DFT results

formula, case, method, remark, result
a-In–Ga–Zn–O with cation ratio In:Ga:Zn = 1:3:6, "O atom (neighbours Zn at 1.98 Å (which has 4 O), Zn at 1.99 Å (4 O), Zn at 2.03 Å (5 O), In at 2.08 Å (4 O); 1.53 Å from the defect) at an O vacancy (charge +1; the missing O was bonded to 1 In, 1 Ga and 2 Zn; nearest metals Ga at 1.8 Å, In at 2.0 Å, Zn at 2.1 Å, Zn at 2.1 Å and Zn at 3.5 Å)", LAK on r²SCAN geometries, a learned potential made the glass; this form is never the stable one in HSE06, Ns↑ − Ns↓ in the atom's PAW sphere 0.008 electrons; np↑ − np↓ within the atomic PAW sphere 0.056 electrons
amorphous In-Ga-Zn oxide (In:Ga:Zn = 1:3:2), "Ga atom (neighbours O at 1.81, 1.84, 1.85 and 1.90 Å; nearest metal Ga at 2.81 Å; 4.28 Å from the defect) at interstitial H (charge 0; as H on metal; nearest metals Zn at 1.7 Å, Ga at 2.8 Å, Ga at 2.8 Å, Zn at 3.0 Å and Zn at 3.1 Å)", LAK on r²SCAN geometries, a learned potential made the glass; the structure isn't a minimum in HSE06; this form is never the stable one in HSE06, Ns↑ − Ns↓ in the atom's PAW sphere 0.002 electrons; np↑ − np↓ within the atomic PAW sphere 0.003 electrons; d-projected spin population within the atomic PAW sphere 0.001 electrons
amorphous InGaZnO4 of low density (5.24 g/cm³), "Ga atom (neighbours O at 1.82, 1.84 and 1.86 Å; nearest metal Zn at 3.13 Å; 1.84 Å from the defect) with the most spin in its sphere at an O vacancy (charge +1; the missing O was bonded to 1 Ga and 2 Zn; nearest metals Ga at 1.8 Å, Zn at 2.0 Å, Zn at 2.2 Å, Zn at 3.0 Å and Ga at 3.6 Å)", LAK on r²SCAN geometries, a learned potential made the glass; this form is never the stable one in HSE06, Ns↑ − Ns↓ in the atom's PAW sphere 0.069 electrons; np↑ − np↓ within the atomic PAW sphere 0.077 electrons; d-projected spin population within the atomic PAW sphere 0.010 electrons
amorphous gallium-zinc oxide (1:1 Ga:Zn), "O atom (neighbours Ga at 1.86 Å (which has 5 O), Zn at 1.92 Å (4 O), Zn at 1.95 Å (3 O); 5.43 Å from the defect) at an O vacancy holding one H (charge 0; as H on metal; the missing O was bonded to 2 Ga and 2 Zn; nearest metals Zn at 1.9 Å, Zn at 2.0 Å, Ga at 2.4 Å, Ga at 2.4 Å and Zn at 3.1 Å)", HSE06 on r²SCAN geometries, a learned potential made the glass; this form is never the stable one in HSE06, Ns↑ − Ns↓ in the atom's PAW sphere 0.006 electrons; np↑ − np↓ within the atomic PAW sphere 0.047 electrons
amorphous gallium-zinc oxide (2:1 Ga:Zn), "O atom (neighbours Ga at 1.89 Å (which has 4 O), Ga at 1.91 Å (4 O), Ga at 1.96 Å (4 O); 1.65 Å from the defect) at an O vacancy (charge +1; the missing O was bonded to 3 Ga; nearest metals Ga at 1.6 Å, Ga at 1.8 Å, Ga at 1.9 Å, Ga at 3.3 Å and Zn at 3.5 Å)", HSE06 on r²SCAN geometries, a learned potential made the glass; it may ionize in a larger cell; this form is never the stable one in HSE06, Ns↑ − Ns↓ in the atom's PAW sphere 0.017 electrons; np↑ − np↓ within the atomic PAW sphere 0.042 electrons
amorphous gallium-zinc oxide (5:1 Ga:Zn), "Ga atom (neighbours O at 1.82, 1.85, 1.87 and 1.87 Å; nearest metal Ga at 3.02 Å; 4.5 Å from the defect) at an O vacancy holding one H (charge 0; as H on metal; the missing O was bonded to 2 Ga and 1 Zn; nearest metals Ga at 1.8 Å, Zn at 2.0 Å, Ga at 2.2 Å, Ga at 2.6 Å and Ga at 2.8 Å)", LAK on r²SCAN geometries, a learned potential made the glass; this form is never the stable one in HSE06, Ns↑ − Ns↓ in the atom's PAW sphere 0.004 electrons; np↑ − np↓ within the atomic PAW sphere 0.003 electrons; d-projected spin population within the atomic PAW sphere 0.001 electrons
amorphous In-Ga-Zn oxide (In:Ga:Zn = 4:2:3), "In atom (neighbours O at 2.05, 2.08, 2.11, 2.20 and 2.22 Å; H at 2.18 Å; nearest metal Ga at 3.23 Å; 2.18 Å from the defect) at interstitial H (charge 0; as H on metal; nearest metals In at 2.0 Å, In at 2.2 Å, Ga at 2.3 Å, In at 2.5 Å and In at 3.3 Å)", HSE06 on r²SCAN geometries, a learned potential made the glass; this form is never the stable one in HSE06, Ns↑ − Ns↓ in the atom's PAW sphere -0.007 electrons; np↑ − np↓ within the atomic PAW sphere -0.007 electrons; d-projected spin population within the atomic PAW sphere 0.002 electrons
amorphous indium-zinc oxide (1:1 In:Zn), "O atom (neighbours Zn at 1.92 Å (which has 4 O), In at 2.20 Å (6 O), In at 2.24 Å (6 O), In at 2.24 Å (6 O); 2.43 Å from the defect) at interstitial H (charge 0; as H on metal; nearest metals Zn at 1.8 Å, Zn at 1.8 Å, In at 3.6 Å, In at 3.6 Å and Zn at 3.6 Å)", LAK on r²SCAN geometries, a learned potential made the glass; this form is never the stable one in HSE06, Ns↑ − Ns↓ in the atom's PAW sphere 0.005 electrons; np↑ − np↓ within the atomic PAW sphere 0.097 electrons
amorphous Ga-Zn oxide (Ga:Zn = 1:2), "Ga atom (neighbours O at 1.79, 1.82 and 1.86 Å; nearest metal Zn at 3.16 Å; 1.85 Å from the defect) with the most spin in its sphere at an O vacancy (charge +1; the missing O was bonded to 1 Ga and 2 Zn; nearest metals Ga at 1.9 Å, Zn at 2.2 Å, Zn at 2.3 Å, Zn at 3.3 Å and Zn at 3.4 Å)", DFT-r2SCAN, a learned potential made the glass; this form is never the stable one in HSE06, Ns↑ − Ns↓ in the atom's PAW sphere 0.073 electrons; np↑ − np↓ within the atomic PAW sphere 0.092 electrons; d-projected spin population within the atomic PAW sphere 0.008 electrons
amorphous indium-gallium oxide (1:2 In:Ga), "Ga atom (neighbours O at 1.80, 1.86 and 1.89 Å; nearest metal Ga at 2.92 Å; 1.84 Å from the defect) with the most spin in its sphere at an O vacancy (charge +1; the missing O was bonded to 1 In and 3 Ga; nearest metals Ga at 1.8 Å, Ga at 1.8 Å, Ga at 2.3 Å, In at 2.8 Å and Ga at 3.1 Å)", LAK on r²SCAN geometries, a learned potential made the glass; this form is never the stable one in HSE06, Ns↑ − Ns↓ in the atom's PAW sphere 0.112 electrons; np↑ − np↓ within the atomic PAW sphere 0.112 electrons; d-projected spin population within the atomic PAW sphere 0.006 electrons
amorphous indium-zinc oxide (1:3 In:Zn), "Zn atom (neighbours O at 2.02, 2.05, 2.06 and 2.24 Å; H at 1.76 Å; nearest metal Zn at 2.76 Å; 1.76 Å from the defect) at interstitial H (charge 0; as H on metal; nearest metals Zn at 1.7 Å, Zn at 1.8 Å, Zn at 2.5 Å, Zn at 2.8 Å and Zn at 2.8 Å)", DFT-r2SCAN, a learned potential made the glass; the structure isn't a minimum in HSE06; this form is never the stable one in HSE06, Ns↑ − Ns↓ in the atom's PAW sphere -0.007 electrons; np↑ − np↓ within the atomic PAW sphere 0.019 electrons; d-projected spin population within the atomic PAW sphere 0.046 electrons
non-crystalline Ga₂O₃, "Ga atom (neighbours O at 1.78, 1.79 and 1.94 Å; nearest metal Ga at 2.70 Å; 1.83 Å from the defect) with the most spin in its sphere at an O vacancy holding one H (charge 0; as H on metal; the missing O was bonded to 3 Ga; nearest metals Ga at 1.1 Å, Ga at 1.8 Å, Ga at 3.0 Å, Ga at 3.5 Å and Ga at 3.7 Å)", HSE06 on r²SCAN geometries, a learned potential made the glass; this form is never the stable one in HSE06, Ns↑ − Ns↓ in the atom's PAW sphere 0.055 electrons; np↑ − np↓ within the atomic PAW sphere 0.089 electrons; d-projected spin population within the atomic PAW sphere 0.022 electrons